Computed values

Crystal & Symmetry & Case & Method & Remark & Result \\
\hline
WMoS3Te & - & 2D form & TPSS & doubtful & EA 4.43 eV \\
Zr4PtPd3Si3Ge & #6 & - & GGA-PBE & - & mean nearest-neighbour (NN) distance of silicon for a coordination number of 9 2.684 Å; mean nearest-neighbour (NN) distance of germanium for a coordination number of 9 2.721 Å \\
tin carbide & #186 & In_Sn defect (site 2 of 2), 1 in 16 & GGA-PBEsol & - & unit-cell parameter a 3.554 Å; c 11.65 Å; ⟨d⟩ from the doped site to its 4 NNs 2.212 Å; per-atom volume change ΔV/V0 0.172 % \\
wurtzite cadmium telluride (10-10) & #186 & 4.0 Å film & GGA-PBE & - & specific surface energy 0.16 J m⁻² \\
Sc2InAlN4 (11-20) & #166 & 7.9 Å film & PET-OMat-S (machine-learned potential) & - & specific surface energy 2.06 J m⁻² \\
Li2AgSn2 & I41/amd & (001) surface, 9.9 Å film & PBE+D3 & - & work function φ 4.07 eV \\
Cs3RbAs4O8 & #6 & - & GGA-PBEsol & - & formation energy -1.51 eV/atom \\
GaAlSb2 & #160 & - & DFT-LDA & - & unit-cell parameter a 4.298 Å; c 21.06 Å; density 5.030 g cm⁻³; average nearest-neighbor distance 2.627 Å; mean nearest-neighbour (NN) distance of aluminum for a coordination number of 4 2.637 Å \\
Ni4GeSi & #31 & - & GGA-PBEsol & - & V/N 11.1 Å³ per atom \\
ZrTiMoN3 & Pm & - & r2SCAN meta-GGA & - & N(E) within ~0.4 eV of EF 0.316 states/eV per atom \\
Cd3Zn2O5 & R-3m & neutral Cd vacancy (site 1 of 2), 30-atom cell, from the pure elements & r2SCAN meta-GGA & doubtful: it includes the strain energy of another functional's geometry & formation energy E_f 4.04 eV \\
CaHfIrZn & #216 & - & GGA-PBE & doubtful: it includes the strain energy of another functional's geometry & formation energy -0.32 eV/atom \\
phenacite-type germanium nitride (0001) & - & 7.7 Å film & DFT-LDA & - & EA 5.30 eV \\
rutile GeO2 & P42/mnm & Cl substituting for O, 1 in 16 & GGA-PBE & - & unit-cell parameter a 4.630 Å; c 2.976 Å; ⟨d⟩ from the doped site to its 3 NNs 2.310 Å; per-atom volume change ΔV/V0 8.622 % \\
Cd2SeTe & #160 & Se_Te× defect, under -1.2% of biaxial strain in the (0001) plane ({111} on the underlying cubic axes), 28-atom cell, from the pure elements & LAK & doubtful: it includes the strain energy of another functional's geometry & formation energy E_f -0.64 eV \\
CoMgZn3O5 & Imm2 & - & GGA-PBE & - & V/N 10.0 Å³ per atom \\